## orthorhombic Ta₃B₄ (Immm, #71), (111) top surface, current in that plane and perpendicular to [1-10], single crystal with fully diffuse surfaces
r²SCAN + a Boltzmann size-effect model results
remark: not checked against measurements; its bulk resistivity comes from a calculation that missed its lab check
resistivity of a 5 nm wide square wire at 295 K: 35.6 micro-ohm cm
resistivity of a 10 nm wide square wire at 295 K: 23.2 micro-ohm cm
resistivity of a 20 nm wide square wire at 295 K: 16.9 micro-ohm cm

## orthorhombic LuAlSi (Cmcm, #63), (110) top surface, current in that plane and perpendicular to [1-10], single crystal with fully diffuse surfaces
r²SCAN + a Boltzmann size-effect model results
remark: not checked against measurements; its bulk resistivity comes from a calculation that missed its lab check
resistivity of a 5 nm wide square wire at 295 K: 56.8 micro-ohm cm
resistivity of a 10 nm wide square wire at 295 K: 34.8 micro-ohm cm
resistivity of a 20 nm wide square wire at 295 K: 23.7 micro-ohm cm

## orthorhombic ScPtGa (Pnma, #62), (110) top surface, current in that plane and perpendicular to [001], single crystal with fully diffuse surfaces
r²SCAN + a Boltzmann size-effect model results
remark: not checked against measurements; its bulk resistivity comes from a calculation that missed its lab check
resistivity of a 5 nm wide square wire at 295 K: 43.9 micro-ohm cm
resistivity of a 10 nm wide square wire at 295 K: 33.5 micro-ohm cm
resistivity of a 20 nm wide square wire at 295 K: 28.4 micro-ohm cm

## orthorhombic Pd₂In (Pnma, #62), averaged over orientations, single crystal with fully diffuse surfaces
r²SCAN + spin-orbit coupling + a Boltzmann size-effect model results
remark: not checked against measurements; its bulk resistivity comes from a calculation that missed its lab check
resistivity of a 5 nm wide square wire at 295 K: 46.4 micro-ohm cm
resistivity of a 10 nm wide square wire at 295 K: 30.3 micro-ohm cm
resistivity of a 20 nm wide square wire at 295 K: 22.1 micro-ohm cm
resistivity of a 50 nm wide square wire at 295 K: 17.1 micro-ohm cm